Formula, Symmetry, Case, Theory, Remark, Result
PbGa2Mn5, I-4m2, -, PBEsol, not the ground state, calculated density 9.376 g cm⁻³; average nearest-neighbor distance ⟨dNN⟩ 2.578 Å; cell length a 3.952 Å; c-axis length 14.09 Å; mean bond length between the Pb site and its 12 nearest neighbours 2.757 Å
Ir2ZrSi3, I4/mmm, -, r²SCAN, -, calculated density 9.639 g cm⁻³; average nearest-neighbor distance ⟨dNN⟩ 2.452 Å; cell length a 3.997 Å; c-axis length 24.16 Å; average Ir-site bond length (first coordination sphere) 2.366 Å
NiRu4, I4/m, -, PBEsol, -, calculated density 11.93 g cm⁻³; average nearest-neighbor distance ⟨dNN⟩ 2.432 Å; cell length a 6.781 Å; c-axis length 2.802 Å; mean bond length between the Ru site and its 8 nearest neighbours 2.604 Å
SnAu2Cu2, P3m1, -, r²SCAN, -, calculated density 12.34 g cm⁻³; average nearest-neighbor distance ⟨dNN⟩ 2.609 Å; cell length a 4.324 Å; c-axis length 5.314 Å; average Cu-site bond length (first coordination sphere) 2.651 Å
Hf2SnSrO6, P4/mmm, -, r²SCAN, -, calculated density 7.908 g cm⁻³; average nearest-neighbor distance ⟨dNN⟩ 2.220 Å; cell length a 4.105 Å; c-axis length 8.215 Å; mean bond length between the Sn site and its 12 nearest neighbours 2.921 Å
SnZr2S3Se3, P3m1, -, r2SCAN+rVV10, -, calculated density 4.829 g cm⁻³; average nearest-neighbor distance ⟨dNN⟩ 2.626 Å; cell length a 3.729 Å; c-axis length 18.11 Å; mean bond length between the Zr site and its 6 nearest neighbours 2.655 Å
Sn2Ni2PdRh, P4mm, -, r²SCAN, -, calculated density 10.02 g cm⁻³; average nearest-neighbor distance ⟨dNN⟩ 2.571 Å; cell length a 3.760 Å; c-axis length 6.615 Å; mean bond length between the Sn site and its 9 nearest neighbours 2.630 Å
Mn2Fe5Co, Imm2, -, PBEsol, -, calculated density 9.365 g cm⁻³; average nearest-neighbor distance ⟨dNN⟩ 2.382 Å; cell length a 2.435 Å; lattice constant b 15.45 Å; c-axis length 4.223 Å; mean bond length between the Co site and its 12 nearest neighbours 2.415 Å
NbBaS3, Pm-3m, +1% biaxial strain in the (001) plane, r²SCAN, -, calculated density 4.613 g cm⁻³; average nearest-neighbor distance ⟨dNN⟩ 2.644 Å; smallest first-neighbour distance of sulfur 2.421 Å; longest S bond length in the first coordination shell 2.463 Å; strain along the (001) plane normal -0.721 %
Ag2MnSO6, R3, -, r²SCAN, -, calculated density 5.919 g cm⁻³; average nearest-neighbor distance ⟨dNN⟩ 1.834 Å; cell length a 4.800 Å; c-axis length 16.82 Å; mean bond length between the S site and its 6 nearest neighbours 1.680 Å
V3Te, I-42m, -, r²SCAN, -, calculated density 7.472 g cm⁻³; average nearest-neighbor distance ⟨dNN⟩ 2.526 Å; cell length a 9.825 Å; c-axis length 5.165 Å; mean bond length between the Te site and its 8 nearest neighbours 2.653 Å
SnCo4Fe3, P4/mmm, -, PBEsol, -, calculated density 9.100 g cm⁻³; average nearest-neighbor distance ⟨dNN⟩ 2.459 Å; cell length a 4.022 Å; c-axis length 5.887 Å; mean bond length between the Sn site and its 8 nearest neighbours 2.564 Å
Ni3Pb, Pm-3m, -, r²SCAN, -, calculated density 11.90 g cm⁻³; average nearest-neighbor distance ⟨dNN⟩ 2.664 Å; cell length a 3.768 Å; mean bond length between the Ni site and its 12 nearest neighbours 2.664 Å
SnCuNi2, Pmmn, -, r²SCAN, -, calculated density 9.597 g cm⁻³; average nearest-neighbor distance ⟨dNN⟩ 2.547 Å; cell length a 4.296 Å; lattice constant b 5.435 Å; c-axis length 4.441 Å; minimum distance from Sn to any other atom 2.586 Å
TiHfS3Se, Pm, -, r2SCAN+D3(BJ), -, calculated density 5.202 g cm⁻³; average nearest-neighbor distance ⟨dNN⟩ 2.474 Å; cell length a 5.878 Å; lattice constant b 3.550 Å; c-axis length 6.144 Å; β (conventional cell) 90.02 °
TiCu2Ga5, I4/mmm, -, r²SCAN, -, calculated density 7.574 g cm⁻³; average nearest-neighbor distance ⟨dNN⟩ 2.618 Å; cell length a 3.834 Å; c-axis length 15.62 Å; mean bond length between the Cu site and its 12 nearest neighbours 2.652 Å